Simulation summary

[rVV10] Hf2ZrTiTe8 [C2/m]: volume = 31 Å³/atom
[PET-OMat-S (machine-learned potential)] Fe [Fm-3m], (001) surface, 3.4 Å film: surface energy γ = 2.4 J m-2; vs observed: Fe (δ, Im-3m): mean surface energy 2.08 J/m² (solid at melting point)
[r2SCAN] Cd5ZnS2Se4 (10-10) surface [P31m], 6.3 Å thick layer: electron affinity χ = 3.8 eV
[r2SCAN] SnGe2STe2 [Pm], Bi-for-Sn substitution (next to 3 S and 3 Te), on 1 of 4 sublattice sites: calculated largest eigenvalue gap in the neighborhood of the Fermi level = 0.298 eV, calculated HOMO-LUMO energy gap ΔEHL = 0.000 eV
[r2SCAN] Ta2NbWRu2 [Cmmm], neutral antisite Nb on the Ru sublattice, 24 atoms/cell: mean outward relaxation of the nearest neighbours around the defect = 0.014 Å, maximum host-atom displacement = 0.045 Å
[PBEsol] BeAg2Cl4 [I-42m]: elastic modulus C44 = 5.80 GPa, maximum zone-centre phonon frequency ω_max of the modelled cell = 548.4 cm⁻¹, isotropic Poisson ratio (VRH) = 0.417, vL (polycrystal) = 2.680 km s⁻¹, transverse sound velocity vt of the polycrystalline aggregate = 1.013 km s⁻¹, Debye temperature from elastic constants = 117.5 K
[PBEsol] Cu3NiTe4 [P-43m], Br-for-Te substitution, on 1 of 16 sublattice sites: N(E) within ~0.4 eV of EF = 0.631 states/eV per atom
[PET-OMAD-S (machine-learned potential)] MgLaSn [P6_3/mmc], Al-for-Sn substitution, on 1 of 12 sublattice sites (remark: doubtful: it relaxed to a cell whose proportions differ from the given one's by over 8%): substitution energy E_sub = 1.1 eV